Compound & System & Method & Remark & Hirshfeld charge on the Hf atom [e] & Least positive Hirshfeld charge on one dimethylamido ligand [e] & Most positive Hirshfeld charge on one dimethylamido ligand [e] & Hirshfeld charge on the siloxo ligand [e] & Hirshfeld spin population on the Hf atom & Lowest Hirshfeld spin population on one dimethylamido ligand \\
\hline
gaseous Hf(NMe2)3(OSiH3)⁻ & doublet, anion of: tris(dimethylamido)(siloxo)hafnium & ωB97X-D3(BJ) & the ion is at best metastable & 0.52 & -0.39 & -0.32 & -0.50 & 0.73 & 0.04 \\